Calculated properties

| crystal | symmetry | method | result | measured |
|---|---|---|---|---|
| MgGeO3 | P21/m | r2SCAN and r2SCAN+rVV10 | ε_inf 2.96; ionic dielectric constant ε_ion 3.77; refractive index (RI) 1.72; birefringence Δn 0.086; reflectance R (hν < Eg) 0.070; electronic contribution to the polarizability 5.59 Å³ per formula unit | MgGeO3 (phase not stated): refractive index = 1.755 (at 589 nm, middle principal value) |
| Ba2O7Ta2 | Imma | HSE | ε_inf 4.25; refractive index (RI) 2.06; birefringence Δn 0.020; reflectance R (hν < Eg) 0.120; electronic contribution to the polarizability 20.2 Å³ per formula unit | - |
| SrMn(SeO3)2 | P21/c | HSE | ε_inf 2.97; refractive index (RI) 1.72; birefringence Δn 0.038; reflectance R (hν < Eg) 0.071; electronic contribution to the polarizability 15.1 Å³ per formula unit | - |
| Al3O8Pb2Sm | Pn-3m | HSE | ε_inf 3.48; refractive index (RI) 1.86; birefringence Δn 0.000; reflectance R (hν < Eg) 0.091; electronic contribution to the polarizability 23.2 Å³ per formula unit | - |
| iron thiogallate | I-42m | HSE | ε_inf 5.52; refractive index (RI) 2.35; birefringence Δn 0.025; reflectance R (hν < Eg) 0.162; electronic contribution to the polarizability 21.1 Å³ per formula unit | - |
| O5PdSe2 | C2/c | HSE | ε_inf 3.89; refractive index (RI) 1.97; birefringence Δn 0.100; reflectance R (hν < Eg) 0.107; electronic contribution to the polarizability 13.4 Å³ per formula unit | - |
| In3O4P | P6_3 | r²SCAN | ε_inf 6.75; ionic dielectric constant ε_ion 12.8; refractive index (RI) 2.60; birefringence Δn 0.485; reflectance R (hν < Eg) 0.197; electronic contribution to the polarizability 22.8 Å³ per formula unit | - |
| Cl5Cs2ORh | Cmcm | r2SCAN+rVV10 and HSE06 | ε_inf 3.30; ionic dielectric constant ε_ion 2.77; refractive index (RI) 1.82; birefringence Δn 0.064; reflectance R (hν < Eg) 0.084; electronic contribution to the polarizability 25.4 Å³ per formula unit | - |